Formula; Space group; Theory; Remark; Enthalpy of formation [eV/atom]
WPt; Pmma; DFT-HSE06; -; -0.3
TiCu2Sn; P4/mmm; SevenNet-l3i5 (machine-learned potential); -; -0.1
MgGa3O; Pm-3m; DFT (LDA); -; -0.3
InMg; P4/mmm; AM05; -; -0.1
La2Ag2Al; Immm; DFT (LDA); -; -0.3
ordered Si0.4Ge0.6; C2/m; DFT-r2SCAN; -; 0.0
BeCu2PbTe4; I-4; DFT-PBEsol; -; -0.1
BaCuTe2; I-4m2; SCAN+rVV10; -; -1.0
Li2CdI4; C2/m; PET-OMat-S (machine-learned potential); -; -1.0
Ba2Zn3Al; Cm; DFT-r2SCAN; doubtful: it includes the strain energy of another functional's geometry; -0.2
ordered Ga0.75Al0.25As0.25Sb0.5P0.25; Pm; DFT-r2SCAN; -; -0.4
LaAu2ZnSi; I-4m2; r2SCAN+SOC; -; -0.7